formula  space group  case  observed  functional  remark  computed E_g (direct) [eV]
mohite (dicopper tin trisulfide)  -  (010) facet, d_slab = 17.5 Å  -  RPBE  doubtful: the gap is so narrow that the bands may be crossed or inverted  0.121
GaTeCl  Pnnm  -  -  HSE06@PBE  -  3.094
Sc2AlN3  I4/mmm  (001) surface, 6.5 Å film  -  GGA-PBEsol  -  0.639
InGaZnO4  R3m  -  InGaZnO4 (R-3m): band gap = 3.5 eV (single crystal)  HSE  -  2.958